Calculated properties

K2Pt4Zn3 (space group Ibam) was studied in r²SCAN, where its volume per atom equals 22.2 Å³ per atom. Within r²SCAN, strontium copper oxide (Sr₃Cu₅O₁₀) (space group P1̄) is found to have a formation energy of -1.56 eV atom⁻¹. F₃K₂NSr₂ (space group R3̄m) was studied in r²SCAN+rVV10, where its volume per atom equals 18.5 Å³ per atom. PbBiTe2Br (space group R-3m) was studied in r²SCAN+rVV10, where its volume per atom equals 35.3 Å³ per atom. LiRh6SiP3 (space group P-6m2) was studied in r²SCAN, where its volume per atom equals 13.6 Å³ per atom. hafnium iron phosphide (Hf₂FeP₂) (space group P6₃/mmc) was studied in r²SCAN, where its calculated bandgap equals 0.00 eV. Within r²SCAN+D4, CNCl (cyanogen chloride) (space group P3̄m1) is found to have a ρ of 1.27 g/cm³. Within r²SCAN, lutetium niobium nitride (LuNbN₂) (space group P6₃/mmc) is found to have a formation energy of -1.74 eV atom⁻¹. Experimentally, K2PdP2 (Cmcm) has a density of 3.142 g/cm³ (K2PdAs2 type, X-ray). potassium palladium phosphide (K₂PdP₂) (space group Cmcm) was studied in r²SCAN, where its ρ equals 3.10 g/cm³ and its cohesive energy (E_coh) equals 3.15 eV atom⁻¹. Within HSE, nickel palladium platinum sulfide (NiPdPt₂S₄) (space group Cmmm) is found to have a calculated bandgap of 1.20 eV. Within r²SCAN, lutetium platinum germanide (LuPtGe) (space group P6̄2m) is found to have a volume per atom of 18.1 Å³ per atom. Within r²SCAN, EuHfIr2Pt4 (space group I4/mmm) is found to have a G-modulus of 106 GPa and a Young's modulus E of 276 GPa. the Sc-Hf-Co-Ni compound Sc₃Hf₆Co₂Ni₆ (space group P3̄1m) was studied in r²SCAN, where its formation energy equals -0.35 eV atom⁻¹. barium lanthanum indium selenide (Ba₂LaInSe₅) (space group Cmc2₁) (gap: HSE06, wavelength: 589, thickness: 500) was studied in r²SCAN with independent particles and HSE06's gap, at 589 nm, where its RI at 589 nm equals 2.71 and its birefringence value (Δn) at λ = 589 nm equals 0.151. Within r²SCAN+rVV10, copper osmium bromide (Cu₂OsBr₆) (space group R3̄) is found to have a maximum local magnetic moment of 1.00 Bohr magnetons, a saturation magnetization of 0.00 T and a magnetic energy difference ΔE = E_other − E_FM (lowest-energy other order) of -3 meV per magnetic atom. cesium copper indium chloride (Cs₂CuInCl₆) (space group P6̄m2) was studied in r²SCAN+rVV10, where its volume per atom equals 27.3 Å³ per atom. Within r²SCAN+rVV10, the Cs-Sr-Ca-Bi compound Cs₃Sr₂CaBi₃ (space group Pmmn) is found to have a formation energy of -0.91 eV atom⁻¹. copper indium fluoride (CuInF₆) (space group P4₂nm) was studied in HSE, where its maximum local magnetic moment equals 1.31 Bohr magnetons and its saturation magnetization equals 0.00 T. RbFeCl4 (space group Cmcm) was studied in r²SCAN+U+rVV10, where its saturation magnetization equals 0.00 T and its magnetic energy difference ΔE = E_other − E_FM (lowest-energy other order) equals -157.3 meV per magnetic atom. Within r²SCAN+rVV10, tantalum vanadium telluride (Ta₃VTe₂) (space group Pmma) (spin-unpolarized) is found to have a volume per atom of 20.9 Å³ per atom. Ba₃Ge₁₅Si₈ (space group P4₂/mmc) was studied in r²SCAN, where its magnetic moment equals 0.00 Bohr magnetons per atom. Within r²SCAN, KNbSe3 (space group P21) is found to have a magnetic moment of 0.00 Bohr magnetons per atom. Within r²SCAN+U, rubidium chromium chloride (RbCrCl₃) (space group Cc) is found to have a maximum altermagnetic spin splitting of 0.18 eV, an avg. altermagnetic splitting ΔE_avg of 0.063 eV and an energy of the lowest non-altermagnetic order relative to the lowest altermagnetic order of 13.9 meV per magnetic atom. Br₂SSr₂ (space group P6₃mc) was studied in r²SCAN, where its formation energy equals -2.40 eV atom⁻¹. Within r²SCAN+rVV10, rubidium ytterbium iodide (RbYbI₃) (space group Pnma) is found to have a calculated bandgap of 0.88 eV. Within r²SCAN, K2Li2SiO4 (space group P-1) is found to have a ρ of 2.59 g/cm³, an E_compound − E_competing phases of -2 meV atom⁻¹ and a cohesive energy (E_coh) of 4.74 eV atom⁻¹. BiF₃ (bismuth trifluoride) (space group Pnma) was studied in r²SCAN, where its G-modulus equals 33 GPa and its Young's modulus E equals 85 GPa. Within r²SCAN, B₂CoHNb₂ (space group P4/mbm) is found to have a maximum local magnetic moment of 1.00 Bohr magnetons, a saturation magnetization of 0.00 T, an abs(P(E_F)) of 0.0 % and a magnetic energy difference ΔE = E_other − E_FM (lowest-energy other order) of -2 meV per magnetic atom. Within r²SCAN, lithium dysprosium oxide (LiDyO₂) (space group Pnma) is found to have a ρ of 6.76 g/cm³ and an E_compound − E_competing phases of -11 meV atom⁻¹. Within r²SCAN, F₂Li₆MgMoO₆ (space group Fm3̄m) is found to have a formation energy of -2.58 eV atom⁻¹. Within r²SCAN+D4, CCl₃F₃Si (space group C2/m) is found to have a formation energy of -1.58 eV atom⁻¹. Within PBE linear response, Monte Carlo, Br₂Cl₄K₂Re (space group I4/mmm) (transition: Néel) is found to have a Néel temperature from linear-response theory of 30 K.